Computed values

Calculations on trigonal indium gallium aluminum nitride (In2GaAl3N6) (P3m1) with PET-OMAD-S+D3(BJ) (machine-learned potential) yield a lowest optical phonon at the zone centre (negative if imaginary) of 82.76 cm⁻¹.
Calculations on rutile stannic oxide (biaxial ε_∥ = +2.4%, (001) plane) with rigid-ion Morse (force field) yield a lowest optical phonon at the zone centre (negative if imaginary) of 166.5 cm⁻¹.
Calculations on FeCoPdNi (Pmmm) with EAM (force field) yield a lowest optical phonon at the zone centre (negative if imaginary) of 150.1 cm⁻¹.
Calculations on alpha-germanium monotelluride (biaxial ε_∥ = -0.8%, (11-20) plane) with CHGNet 0.3.0 (machine-learned potential) yield a lowest optical phonon at the zone centre (negative if imaginary) of 44.72 cm⁻¹.
Calculations on rhombohedral Al2NTe (R-3m) with PET-OMat-S (machine-learned potential) yield a lowest optical phonon at the zone centre (negative if imaginary) of -180.3 cm⁻¹.
With EAM (force field), we obtain for CoNi2Pt (P2/m) a lowest optical phonon at the zone centre (negative if imaginary) of 98.35 cm⁻¹.
Calculations on trigonal yttrium copper telluride (YCuTe2) (P3m1) with DFT-PBEsol yield a lowest optical phonon at the zone centre (negative if imaginary) of 70.80 cm⁻¹.
Calculations on WO3 (Pm-3m) (+1.6% uniaxial strain along [001]) with WC yield a lowest optical phonon at the zone centre (negative if imaginary) of -330.1 cm⁻¹.
With DFT-PBE, we obtain for tellurium-I a lowest optical phonon at the zone centre (negative if imaginary) of 82.00 cm⁻¹.
With PBE+D3(BJ), we obtain for orthorhombic lithium carbide (LiC) (Immm) a lowest optical phonon at the zone centre (negative if imaginary) of 296.4 cm⁻¹.
Calculations on CrSi2 (P6422) (-2.25% biaxial strain in the (0001) plane) with DFT (LDA) yield a lowest optical phonon at the zone centre (negative if imaginary) of 215.8 cm⁻¹.
Calculations on trigonal hafnium tungsten nitride (HfWN2) (P-3m1) with MACE-MPA-0 (machine-learned potential) yield a lowest optical phonon at the zone centre (negative if imaginary) of 93.99 cm⁻¹.
Calculations on tetragonal intermetallic Th2Ag (I4/mcm) with DFT-PBEsol yield a lowest optical phonon at the zone centre (negative if imaginary) of 58.93 cm⁻¹.
Experiment gives AlN (P63mc) at ambient pressure an electronic permittivity of 4.6 and a refractive index of 2.15 (infrared). Calculations on wurtzite AlN (P63mc) (at 3 GPa) with r²SCAN+D4 yield a lowest optical phonon at the zone centre (negative if imaginary) of 249.8 cm⁻¹, a mean electronic relative permittivity of 4.168, a long-wavelength refractive index (mean over directions) of 2.042 and a birefringence (extraordinary less ordinary index) of 0.048.
With PET-OMat-S+D3(BJ) (machine-learned potential), we obtain for berndtite (tin(IV) sulfide) (P-3m1) (+5.4% shear deformation between [1-100] and [0001]) a lowest optical phonon at the zone centre (negative if imaginary) of 195.8 cm⁻¹.
With PET-OMat-S (machine-learned potential), we obtain for Mg2BiNbN4 (I-4m2) a lowest optical phonon at the zone centre (negative if imaginary) of -254.3 cm⁻¹.
With SevenNet-0 (machine-learned potential), we obtain for Pb2ZrRuO6 (Fm-3m) a lowest optical phonon at the zone centre (negative if imaginary) of -161.8 cm⁻¹.
Calculations on tetragonal ZrOS (P4/nmm) (+2% biaxial strain in the (001) plane) with DFT-PBE yield a lowest optical phonon at the zone centre (negative if imaginary) of 154.3 cm⁻¹.
With MACE-MPA-0 (machine-learned potential), we obtain for tetragonal lutetium scandium tantalum oxide (LuScTa2O8) (I-4) a lowest optical phonon at the zone centre (negative if imaginary) of 47.92 cm⁻¹.
With optB88-vdW, we obtain for 3R-WS2 (R3m) (at 1.5 GPa) a lowest optical phonon at the zone centre (negative if imaginary) of 289.6 cm⁻¹.
With SevenNet-l3i5 (machine-learned potential), we obtain for MnFePtNi (Pmmm) a lowest optical phonon at the zone centre (negative if imaginary) of 69.67 cm⁻¹.
With DFT-PBE, we obtain for TiRuO4 (P-421m) (+0.5% uniaxial strain along [001]) a lowest optical phonon at the zone centre (negative if imaginary) of 90.70 cm⁻¹.
With EAM (force field), we obtain for cubic intermetallic FeCoNi2 (Fm-3m) a lowest optical phonon at the zone centre (negative if imaginary) of 215.0 cm⁻¹.
Calculations on monoclinic Sn2ZrGeS4Se4 (C2) with PET-OMAD-S (machine-learned potential) yield a lowest optical phonon at the zone centre (negative if imaginary) of 39.68 cm⁻¹.